{"formula": "single Na atom adsorbed on clean orthorhombic NiSi(010) (Pnma axes, b shortest)", "xc": "r2SCAN+rVV10", "remark": "the thin slab distorts; the surface is metastable, as it has a lower form", "shortest interatomic distance to Ni at the equilibrium adsorption site (lowest in energy) [Å]": 2.87, "height above the topmost atom of the clean surface at the most stable adsorption site [Å]": 1.92, "net Bader charge at the lowest-energy adsorption site [e]": 0.84, "abs(μ_spin) on the adatom (Hirshfeld, lowest site) [μ_B]": 0.00}
{"formula": "alpha-Al2O3", "sg": "R-3c", "case": "Ag interstitial defect, charge +1, atom: Ag with 6 O at 2.17 to 2.18 Å and 2 Al at 2.25 to 2.26 Å, part of the defect", "xc": "r2SCAN", "remark": "metastable, as the same atoms form a lower defect", "net Bader charge on Ag in the ground state [e]": 0.38}
{"formula": "atomically adsorbed hydrogen on C-covered Mo3Si(110) (Si-terminated, initial C coverage 8.9 per nm²)", "case": "1.35 nm² surface supercell", "xc": "rev-vdW-DF2", "remark": "this method missed its lab check on clean surfaces; the surface itself rearranges; may include a further rebuilding of the surface", "E_form (ref. H2(g)) [eV]": -0.60, "change in adsorption energy relative to the clean surface (positive = weaker binding) [eV]": -0.52}
{"formula": "cristobalite-like GeSe2", "sg": "I-42d", "case": "Pt on the Ge site, each chemical potential set to the energy per atom of the pure element", "xc": "HSE06", "remark": "a lower state may be missing; a hybrid suits this metal reservoir poorly; not checked against measurements", "charge-state +1 formation energy (E_F at the VB maximum) [eV]": 1.65, "charge-state 0 formation energy (E_F at the VB maximum) [eV]": 1.82}
{"formula": "the reaction CH3CH2OH* → CH2CH2OH* + H* on Ru(0001) precovered with 0.6 cymene per nm²", "case": "1.59 nm² cell, cymene: p-cymene", "xc": "harmonic transition-state theory on optB88-vdW//rev-vdW-DF2", "remark": "the same calculation in rev-vdW-DF2 missed its lab check on clean surfaces' barriers", "log10 k_fwd (s⁻¹) at 200 °C": 5.3, "log10 k_fwd (s⁻¹) at 300 °C": 6.5, "log10 k_fwd (s⁻¹) at 400 °C": 7.4, "log10 of the reverse rate coefficient in s⁻¹ per surface site at 300 °C, for unit coverages of the reacting species": 6.2}
{"formula": "amorphous Ga2O3 (a-Ga2O3)", "case": "Ga atom (bonded to 5 O; 3.36 Å from the defect) at interstitial H (charge -1; as a hydroxyl; nearest metals Ga at 2.5 Å, Ga at 2.5 Å, Ga at 2.8 Å, Ga at 2.9 Å and Ga at 3.1 Å)", "xc": "HSE06 on r2SCAN geometries", "remark": "such values missed their lab check; a learned potential made the glass; metals trap two of the electrons", "⁷¹Ga quadrupole coupling constant (C_Q) [MHz]": 16.4}
{"formula": "GaAlAs2 (P-4m2) with Te on 6.25% of the As sites (1.4×10²¹ cm⁻³)", "case": "ordered alloy, periodic array of neutral dopants, at the undoped r2SCAN lattice, no spin-orbit coupling", "xc": "r2SCAN", "remark": "the same calculation in HSE06 missed its lab check", "calculated bandgap shift of the undoped host with the same number of added electrons and a uniform compensating background [eV]": -0.006}
{"formula": "[CoBr2(H2O)4] (solvent: water)", "case": "octahedral, S = 3/2", "xc": "ωB97M-V/SMD//B3LYP-D4 with no outer waters", "Co partial atomic charge (IAO) [e]": 1.33, "IAO atomic charge averaged over the Br ligands [e]": -0.81, "IAO group charge averaged over the water ligands [e]": 0.07, "most positive H atomic charge (IAO) [e]": 0.430, "electron spin population at the cobalt centre": 2.78}
{"formula": "reaction MoCp2Cl2* → Mo(cyclo[CCHCHCHCH])CpCl2* + H* on Mo(110) precovered with 11.4 Si per nm²", "case": "1.75 nm² surface supercell", "xc": "harmonic transition-state theory on r2SCAN+rVV10//rev-vdW-DF2", "remark": "the same calculation in rev-vdW-DF2 missed its lab check on clean surfaces' barriers; the surface itself rearranges; may be too fast, as any rise to the separated fragments isn't counted", "log10 k_fwd (s⁻¹) at 200 °C": 1.5, "log10 k_fwd (s⁻¹) at 300 °C": 3.5, "log10 k_fwd (s⁻¹) at 400 °C": 4.9, "log10 of the reactive sticking coefficient at 300 °C": -2.0}
{"formula": "bare β-Si3N4(0001)", "case": "C atom (bonded to 3 H and C; 2.3 Å above the adsorbate-free surface's top heavy atom) of intact adsorbed SiH2(NHtBu)2, coverage 0.67 per nm²", "xc": "r2SCAN ΔSCF on r2SCAN+rVV10 geometries", "remark": "its lab check passed, but had no case like this; the surface is metastable, as it has a lower form; partly dissociated, with a bond stretched by over 18%; at best metastable, as a reacted form is lower", "C 1s binding energy (referenced to the vacuum level of the adsorbate-free surface, calibrated to one measured line) [eV]": 289.65}
{"formula": "CH3CNHCH2 adsorbed on Co/Si-terminated CoSi2(110)", "xc": "rev-vdW-DF2", "remark": "this method missed its lab check", "formation energy E_f with respect to gaseous CH4, NH3 and H2 [eV]": 2.41}
{"formula": "bare monoclinic HfO2 (-111) slab", "case": "band of the symmetric C-H stretch of CH3 bonded to Si (the higher in wavenumber of 2 such; one mode per cell) at the reacting site after the step SiMe2(NMe2)2 → SiMe2(NMe2)* + NMe2*, 1.3 nm² supercell", "xc": "PBEsol", "remark": "the product may have lower forms", "average bond length for the stretching mode [Å]": 1.103}